- cubic Y2O3 [Ia-3], Sn on Y's site, on the Y site with 6 O neighbours at a mean 2.28 Å, net spin 0 μB at charge +1 and 1 μB at charge 0: r²SCAN (remark: one charge is never the lowest (negative U); the host also self-traps holes; such values missed their lab check) PL band width W(0 K) for hole capture by the 0 state 0.66 eV